Computed values

Crystal, Symmetry, System, Theory, Result
CrNiSe2, P-3m1, "S substituting for Se, 1 in 18", PBEsol, lattice constant a 3.584 angstrom; lattice parameter c 5.544 angstrom; mean distance between the dopant and its 6 nearest neighbours 2.277 angstrom; relative change in mean atomic volume -0.623 %
trigonal CdZnS₂, "P3m1, trigonal", "substitutional Br on the S site (next to 1 Cd and 3 Zn), 1/18 substitution", r2SCAN, lattice constant a 4.012 angstrom; lattice parameter c 6.624 angstrom; mean distance between the dopant and its 4 nearest neighbours 2.795 angstrom; relative change in mean atomic volume 3.096 %
TiCrCl₆, -, sheet, PBEsol, lattice constant a 6.097 angstrom; mean nearest-neighbour distance 2.353 angstrom; out-of-plane distance between the outermost atoms 2.701 angstrom; average distance between Cl and its 2 nearest neighbours 2.366 angstrom
monoclinic Li₂ZrO₃, "C2/c, monoclinic", "substitutional Zn on the Li site (site 2 of 2), 1/12 substitution", PBE, lattice constant a 5.383 angstrom; cell parameter along the b axis 9.154 angstrom; lattice parameter c 5.406 angstrom; mean distance between the dopant and its 6 nearest neighbours 2.194 angstrom; relative change in mean atomic volume -0.043 %